Computed values

* Ca₃Y₂Sb₃O₁₄ (C2/m): r2SCAN meta-GGA enthalpy of formation -2.61 eV/atom
* Ce₂EuS₂F₄ (I4/mmm): r2SCAN meta-GGA EFG Vzz (Eu) -2.59 ×10²¹ V/m², EFG asymmetry parameter η at the Eu site 0.20, absolute value of eQV_zz/h at the europium nucleus 56.6 MHz, position of the highest-frequency peak in the europium NQR spectrum 16.8 MHz, EFG Vzz (S) -2.39 ×10²¹ V/m², EFG asymmetry parameter η at the S site 0.11
* manganese diselenide (Cmce): r2SCAN+rVV10 Mn magnetic moment 3.30 Bohr magnetons, Se magnetic moment -0.17 Bohr magnetons [measured: MnSe2 (cubic, Pa-3): ordered moment 5 μB (for Mn, 4.2 K)]
* thallium yttrium magnesium bromide (TlYMgBr₆) (P3̄1c): r2SCAN+rVV10 EFG Vzz (Tl) -1.73 ×10²¹ V/m², EFG asymmetry parameter η at the Tl site 0.00, EFG Vzz (Y) 0.49 ×10²¹ V/m², EFG asymmetry parameter η at the Y site 0.00, EFG Vzz (Mg) -0.122 ×10²¹ V/m², EFG asymmetry parameter η at the Mg site 0.00
* Zr₆NS (R32): r2SCAN meta-GGA modulus of rigidity 49.0 GPa, modulus of elasticity in tension 130 GPa, Poisson coefficient 0.33, theoretical density 6.14 g/cc, bulk modulus under hydrostatic loading 125 GPa, AU 0.26
* Ba3CaMo2O9 (C2): HSE06 hybrid DFT calculated bandgap energy 1.34 eV
* C8H16CuN4O2 (P-1): r2SCAN+rVV10 shifted to the HSE06 gap long-wavelength index of refraction 1.63, optical dielectric constant 2.66, index of refraction n for 589 nm light 1.65, optical anisotropy Δn in the long-wavelength limit 0.241, Δn at 589 nm 0.265, V-number 38
* CsRbRuO4 (P21/m): r2SCAN shifted to the HSE06 gap calculated optical absorption onset relative to Eg 0.06 eV, energy at which direct absorption first reaches 10 per micrometre 3.59 eV, optical absorption coefficient for vertical transitions at a wavelength of 589 nm 0.00 per μm, photovoltaic efficiency limit of a 0.5 μm film from direct optical transitions 3.9 %
* hafnium iridium germanide (HfIrGe) (P6̄2m): r2SCAN meta-GGA unscreened Drude plasma frequency ħω_p 3.05 eV, lowest unscreened intraband plasma energy over electric-field directions 0.73 eV, lowest plasmon energy 18.36 eV, interband threshold energy Eib 0.61 eV, solar energy absorption of an opaque layer 51 %, luminous transmittance of a 10 nm thick film 25 %
* SrUF6 (Fm-3m): HSE06 hybrid DFT maximum absolute site-projected moment within U spheres 1.67 Bohr magnetons
* In4Br3F (Pmn21): r2SCAN+rVV10 number of electrons in occupied 2p states per F atom 5.6, VBM-referenced center of mass of the occupied F 2p partial DOS -5.71 eV
* Ba8PdAu2P (P2/m): r2SCAN meta-GGA density of electronic states at εF 0.71 per eV per atom
* Ti-Fe-Ga compound Ti₂Fe₄Ga₃ (P3̄m1): r2SCAN meta-GGA (remark: metallic, and in good metals electrons carry most of the heat) K/μ 2.14, P-wave velocity VP 5.20 km/s, S-wave velocity VS 2.79 km/s, average acoustic velocity 3.11 km/s, θ_Debye 393 K, minimal lattice thermal conductivity (k_min) 1.1 W/m-K
* Sc-Ru-In compound ScRu₂In (Fm3̄m): r2SCAN meta-GGA density of electronic states at εF 1.20 per eV per atom
* Ni3As (Cmcm): r2SCAN meta-GGA net magnetic moment μ 0.06 μ_B/atom
* LaYIn4 (F-43m): r2SCAN meta-GGA cell volume per atom 26.3 Å^3/atom
* TlBiGeS3 (P21/m): r2SCAN meta-GGA band gap Eg neglecting spin-orbit coupling (r2SCAN) 0.83 eV
* C₁₆H₁₆BClFeO₃ (P1̄): r2SCAN+rVV10 EFG Vzz (Fe) 9.29 ×10²¹ V/m², EFG asymmetry parameter η at the Fe site 0.62, EFG Vzz (B) 2.58 ×10²¹ V/m², EFG asymmetry parameter η at the B site 0.95, absolute value of eQV_zz/h at the boron nucleus 2.53 MHz, position of the highest-frequency peak in the boron NQR spectrum 1.44 MHz
* Sr4Fe2WMoO12 (P-1): HSE06 hybrid DFT calculated bandgap energy 0.30 eV
* Nb(PF₆)F₄ (P1̄): r2SCAN+rVV10 modulus of rigidity 6.8 GPa, modulus of elasticity in tension 17.8 GPa, Poisson coefficient 0.30, theoretical density 3.31 g/cc, bulk modulus under hydrostatic loading 14.1 GPa, AU 1.4
* rubidium manganese hafnium selenide (Rb₂MnHf₂Se₆) (C2/m): r2SCAN+rVV10 energy above the convex hull 0.0 meV per atom, cohesive energy 4.62 eV/atom, theoretical density 5.60 g/cc, formation energy per atom including spin-orbit coupling -1.462 eV/atom
* SrPtZn11 (C2/m): r2SCAN meta-GGA average volume of strontium atoms by Bader partitioning 17.8 Å3, average volume of platinum atoms by Bader partitioning 21.8 Å3, average volume of zinc atoms by Bader partitioning 15.3 Å3
* Fe-Au-Al compound FeAuAl₂ (P4/mmm): r2SCAN meta-GGA average volume of iron atoms by Bader partitioning 18.7 Å3, average volume of gold atoms by Bader partitioning 23.6 Å3, average volume of aluminum atoms by Bader partitioning 6.6 Å3
* PuSb (Fm-3m): r2SCAN+rVV10 unscreened Drude plasma frequency ħω_p 1.61 eV, lowest plasmon energy 10.94 eV, solar energy absorption of an opaque layer 60 %, luminous transmittance of a 10 nm thick film 39 %, mean ε2 over 800–2500 nm (interband only, no Drude term) 16